1. pristine Si(100) in the p(2×2) asymmetric-dimer structure, one impact of a neutral 25 eV Ar atom, incident at 75° from the normal, on a line that passes 1.56 Å from Si at the top and 1.55 Å from Si 0.7 Å below the top, slab at 0 K, depths below the host's highest atom, negative above it: r²SCAN molecular dynamics (remark: one trajectory, not a mean) projectile depth at 36.7 fs -2.05 angstrom, projectile depth at 42.7 fs -1.89 angstrom, projectile depth at 52.7 fs -1.68 angstrom, projectile depth at 74.8 fs -1.59 angstrom, projectile depth at 108.2 fs -2.00 angstrom, projectile depth at 141.3 fs -2.86 angstrom
2. (0001)-oriented beta-Si₃N₄ with 6.0 NH₂ plus 6.0 NH per nm² of surface, one impact of a neutral 50 eV Ar atom, incident along the normal, on a line that passes 1.55 Å from H 0.1 Å above the top and 0.40 Å from H 0.8 Å below the top, slab at 0 K, depths below the host's highest atom, negative above it: r²SCAN molecular dynamics (remark: one trajectory, not a mean) projectile depth at 0.8 fs -2.68 angstrom, projectile depth at 5 fs -2.03 angstrom, projectile depth at 9.2 fs -1.38 angstrom, projectile depth at 13.4 fs -0.74 angstrom, projectile depth at 17.7 fs -0.12 angstrom, projectile depth at 20.3 fs 0.21 angstrom